Simulation summary

Formula	Symmetry	Case	Functional	Remark	Result
ZnTiNb₂O₈	#3	Al_{Zn} defect, substituted fraction x = 1/4	r²SCAN+D3(BJ)-ATM	-	net spin moment of the cell 1 μB; largest spin moment on one atom 0.157 μB
PtNi₃	#194	Li_{Ni} defect, substituted fraction x = 1/18	HSE06 hybrid DFT	doubtful: it includes the strain energy of another functional's geometry	substitution energy -0.28 eV
BaPdInGa	#160	-	SevenNet-l3i5 (machine-learned potential)	-	formation energy -0.61 eV/atom
MnCr₂SnO₆	#146	-	r²SCAN+rVV10	-	largest spin moment on one atom 4.255 μB